Simulation summary

Task: estimate the SevenNet-0 (machine-learned potential) result for MgYScCo2 in I-4m2.
Answer: bulk modulus B 93 GPa

Q: What does PBEsol give for monoclinic Cs₂ZrBrCl₅ in Cm, #8?
A: The bulk modulus B is 12 GPa.

Task: estimate the HISS result for trigonal GaB₂P₃ in P3m1, #156.
Answer: bulk modulus B 139 GPa

Task: estimate the PET-OMat-S (machine-learned potential) result for Ir3PtGa4 in P4/mmm.
Answer: bulk modulus B 196 GPa

Q: What does PET-MAD-S 1.6 (machine-learned potential) give for hexagonal cesium niobium sulfide (CsNbS₂) in P6̄m2, #187?
A: The bulk modulus B is 76 GPa.

Task: estimate the PBEsol result for In5P4Sb in I-4.
Answer: bulk modulus B 61 GPa

Task: estimate the PET-OMat-S (machine-learned potential) result for orthorhombic Ga₃Al₂P₃Sb₂ in Imm2, #44.
Answer: bulk modulus B 62 GPa

Task: estimate the SevenNet-l3i5 (machine-learned potential) result for tetragonal RuAl₅ intermetallic in I4/mcm, #140.
Answer: bulk modulus B 105 GPa

Task: estimate the rVV10 result for trigonal Zr₂TiS₂Se₄ in P3̄m1, #164.
Answer: bulk modulus B 37 GPa

Q: What does PET-OMAD-S (machine-learned potential) give for orthorhombic RuPdZnGa intermetallic in Pmmm, #47?
A: The bulk modulus B is 177 GPa.

Task: estimate the PET-OMat-S (machine-learned potential) result for rhombohedral LaPd₂Ga intermetallic in R3̄m, #166.
Answer: bulk modulus B 82 GPa

Task: estimate the PBEsol result for orthorhombic strontium aluminum gallium sulfide (SrAlGaS₄) in I222, #23.
Answer: bulk modulus B 39 GPa

Q: What does LDA give for tetragonal Sc₂PS in P4/mmm, #123?
A: The bulk modulus B is 115 GPa.

Task: estimate the HSE06 result for BaAuGa2Al in I-4m2.
Answer: bulk modulus B 59 GPa

Task: estimate the PET-MAD-S 1.6 (machine-learned potential) result for tetragonal potassium calcium arsenide (KCaAs) in P4/nmm, #129.
Answer: bulk modulus B 24 GPa

Q: What does PBEsol give for orthorhombic GaBAsSb in I2₁2₁2₁, #24?
A: The bulk modulus B is 84 GPa.